Simulation summary

crystal & system & method & remark & result \\
\hline
C vacancy near the SiO$_2$/4H-SiC(1$\bar{1}$00) interface & site bonded to 1 O + 3 Si, 4H-SiC region, 0.2 Å from interface 1 & HISS & one site in one model; shallow levels aren't counted; the defect moves or rebonds away from this site; its rebonding leaves an atom further out short of a bond & thermodynamically stable charge state with E$_F$ at the 4H-SiC valence band maximum 1 e; stable defect charge in the n-type limit (E$_F$ = E$_{CBM}$) of 4H-SiC 0.00 e \\
antipolar orthorhombic (Pbca) Hf0.25Zr0.75O2 with La on 6.25% of the cation sites and compensating vacancies on 1.56% of the O sites & stress-free, one quasi-random Zr23Hf7La2O63 cell & DFT-r2SCAN & not checked against measurements & total energy difference with respect to the polar Pca2_1 polymorph -4.8 meV per formula unit \\